1. Ti$_4$ON (I4$_1$md, tetragonal): r2SCAN ε$_2$^inter(0.5 eV) 40, ε$_2$^inter(0.75 eV) 31, ε$_2$^inter(1 eV) 22, ε$_2$^inter(1.25 eV) 21, ε$_2$^inter(1.5 eV) 21, ε$_2$^inter(2 eV) 20
2. HfZrCoRh (F$\bar{4}$3m, cubic): r2SCAN ε$_2$^inter(0.5 eV) 79, ε$_2$^inter(0.75 eV) 43, ε$_2$^inter(1 eV) 30, ε$_2$^inter(1.25 eV) 19, ε$_2$^inter(1.5 eV) 14, ε$_2$^inter(2 eV) 18